Computed values

Compound, Symmetry, System, Theory, Remark, Result
La4MgOS6, No. 186, "uniaxial [0001] strain of +3%, laterally clamped", LDA, -, calculated energy gap 2.76 eV
Zr3Ge3N8, No. 146, -, PBE, -, cell length a 10.07 Å; lattice constant c 6.580 Å; density ρ 5.198 g/cm³; average nearest-neighbor distance 1.913 Å
ordered Cd0.25Zn0.75Te, No. 8, -1.5% equibiaxial strain in (001), RPBE, -, CBM effective mass 0.08 m0
FeCoP, No. 62, -, PBE, -, volume per atom 10.9 Å3/atom
FeCoNi2, No. 164, -, AM05, -, net spin moment 1.36 μB/atom
ordered Ba0.5Ca0.5Si2, No. 20, +1.5% equibiaxial strain in (010), SevenNet-0 (machine-learned potential), -, strain energy per atom 2.347 meV per atom; average in-plane stress (σ_xx + σ_yy)/2 (tensile > 0) 1.046 GPa
ordered W0.625Mo0.375, No. 155, -, PET-OMat-S (machine-learned potential), -, formation energy 0.10 eV per atom
SbTaAs2Cl2, No. 156, -, PBE+D3(BJ), -, volume per atom 22.6 Å3/atom
La2YScO6, No. 6, -, PBE, -, formation energy -3.46 eV per atom
TlRbH2, P4/mmm, on the lattice of CsRbH2, HSE06, -, calculated energy gap 1.10 eV
HfSi3O8, No. 42, -, PBE, -, calculated energy gap 4.77 eV
SrSnF4, No. 166, -, HSE06@PBE, -, calculated energy gap 4.60 eV
W2TiRuO8, No. 6, -, LDA, -, average DOS within approximately ±0.4 eV of the Fermi level 0.431 states/eV per atom
InB5N5P, No. 156, -, r²SCAN+D3(BJ), -, volume per atom 10.4 Å3/atom
TiMo2CrB4, No. 38, -, PBE, -, average DOS within approximately ±0.2 eV of the Fermi level 0.537 states/eV per atom; spin polarisation in the vicinity of the Fermi level 7.24 %; max. atomic spin moment m_s 0.387 μB
ZrTaCSi, No. 160, at 9 GPa, PBEsol, -, average DOS within approximately ±0.2 eV of the Fermi level 0.607 states/eV per atom; Fermi-surface average of v_F 4.271 10⁵ m/s
Mn2AlP2, No. 65, -, PBE, -, average DOS within approximately ±0.2 eV of the Fermi level 0.724 states/eV per atom; spin polarisation in the vicinity of the Fermi level -3.36 %; max. atomic spin moment m_s 1.827 μB
GeSb2Se4, -, two-dimensional crystal, rev-vdW-DF2, doubtful, electron affinity (EA) 4.98 eV
ScInN2, P3m1, +0.75% biaxial strain in the (0001) plane, PBEsol, -, calculated minimum direct band gap 1.424 eV
ordered In0.5Ga0.25Al0.25Sb, No. 25, +1% [010] uniaxial strain, MACE-MPA-0 (machine-learned potential), -, volume per atom 33.0 Å3/atom
B2O3, No. 167, "(0001) plane strained biaxially by +3%, remaining dimensions unchanged", rev-vdW-DF2, -, strain energy per atom 16.94 meV per atom; average in-plane stress (σ_xx + σ_yy)/2 (tensile > 0) 8.932 GPa
K2LiSbI6, No. 225, -, LDA, -, volume per atom 37.3 Å3/atom
InAl2N3, P3m1, +1% uniaxial strain along [11-20], PBE, without LO-TO splitting, highest optical phonon frequency at Γ 760 1/cm
CrVO4-III, -, -, PBE, not the ground state; doubtful, hole eff. mass (directional harmonic avg.) 1.928 m0